First-principles data

Task: estimate the SevenNet-0 (machine-learned potential) result for PbBiPO6 (space group P312).
Answer: polycrystalline shear modulus in the Voigt-Reuss-Hill approximation 36.48 GPa, modulus of elasticity (Hill average) 98.29 GPa, stiffness matrix element C11 200.2 GPa, stiffness matrix element C12 123.5 GPa, stiffness matrix element C13 66.09 GPa and stiffness matrix element C33 118.7 GPa

Q: What does SevenNet-l3i5 (machine-learned potential) give for Ni4S (nickel sulfide) (space group P-42_1c)?
A: The polycrystalline shear modulus in the Voigt-Reuss-Hill approximation is 52.90 GPa, the modulus of elasticity (Hill average) is 142.6 GPa, the stiffness matrix element C11 is 222.3 GPa, the stiffness matrix element C12 is 123.7 GPa, the stiffness matrix element C13 is 121.9 GPa and the stiffness matrix element C33 is 227.8 GPa.